[DFT (r2SCAN)] SnCs2F6 [P-3m1]: V/N = 19.2 Å³ per atom
[r²SCAN+rVV10] Pb7NbS2 [P-6m2]: V/N = 26.9 Å³ per atom